Simulation summary

r²SCAN+rVV10 run on Sr4La2Bi3O2 (I4/mmm) finished: calculated band gap = 0.0 eV
HSE06 run on Y4Ni3FeO12 (P-1) finished: calculated band gap = 0.0 eV
HSE06 run on C16H28N2O10PtS4 (P-1) finished: calculated band gap = 2.1 eV
r²SCAN+rVV10 run on CsReH2Cl8 (P-1) finished: calculated band gap = 0.3 eV
HSE06 run on K2Mn(SO4)F3 (P21/c) finished: calculated band gap = 3.5 eV
HSE06 run on Li2TlInF6 (R-3) finished: calculated band gap = 5.8 eV
HSE06 run on Na2Mn(AsO4)(CO3) (P21/m) finished: calculated band gap = 2.3 eV
r2SCAN run on CrRh2 (P63/mmc) finished: calculated band gap = 0.0 eV
HSE06 run on SrGa2Se2S2 (Cccm) finished: calculated band gap = 3.2 eV
r2SCAN run on LiSiSe2 (P-1) finished: calculated band gap = 2.1 eV
HSE06 run on Na3V(CO3)(PO4) (P21/m) finished: calculated band gap = 3.2 eV
HSE06 run on ZrCoRuGa (F-43m) finished: calculated band gap = 0.2 eV
r2SCAN run on YSc2RhAl3Si2 (Amm2) finished: calculated band gap = 0.0 eV
HSE06 run on SrBe2AsP (I4mm) finished: calculated band gap = 1.3 eV
HSE06 run on BaCe2CoN4 (Cmcm) finished: calculated band gap = 1.5 eV
HSE06 run on SrZn3Ge2 (C2/m) finished: calculated band gap = 0.0 eV
r²SCAN+rVV10 run on C12H10Br2CdN4S2 (C2/c) finished: calculated band gap = 1.5 eV
r²SCAN+rVV10 run on RbLiNd2Se4 (Cmcm) (remark: 4f levels left out) finished: calculated band gap = 1.7 eV
HSE06 run on Bi14O20(SO4) (Cm) finished: calculated band gap = 3.9 eV
HSE06 run on ZnCoO(PO4) (P-1) finished: calculated band gap = 2.6 eV
HSE06 run on NH4BePO4 (Pna21) finished: calculated band gap = 7.1 eV
r2SCAN run on Sc2CuAu2ZnAl2 (P-4m2) finished: calculated band gap = 0.0 eV
HSE06 run on C13H12ClNO (P21) finished: calculated band gap = 2.8 eV
r²SCAN+rVV10 run on CsIn2AcBr6 (R3) finished: calculated band gap = 3.4 eV
HSE06 run on K2AgAlH6 (I4/mmm) finished: calculated band gap = 1.3 eV
HSE06 run on calcium magnesium metasilicate (CaMgSi2O6) (C2/c) finished: calculated band gap = 6.4 eV
HSE06 run on Na3Li3Ti2F12 (P-1) finished: calculated band gap = 3.3 eV
r²SCAN+rVV10 run on ordered AgI0.75Br0.25 (I-42m) finished: calculated band gap = 1.6 eV
HSE06 run on Rb2CuFeCl6 (Fm-3m) finished: calculated band gap = 1.5 eV
r²SCAN+rVV10 run on cubic RbSrCl3 finished: calculated band gap = 5.3 eV
HSE06 run on CsTlOsO4 (I-4) finished: calculated band gap = 2.6 eV
HSE06 run on AcTiO3Cl (C2/m) finished: calculated band gap = 4.9 eV